Simulation summary

Task: estimate the B3LYP-D4/C-PCM with 12 explicit outer waters result for aqueous [Au(NO3)(OH)]⁻ (linear, singlet, ligand bound by 1 O; ligand, in any protonation state: nitrate).
Answer: mean bond length from Au to the ligand's O 2.067 Å, mean bond length from Au to hydroxide 2.012 Å, number of hydrogen bonds donated to the outer waters 1 and number of hydrogen bonds accepted from the outer waters 5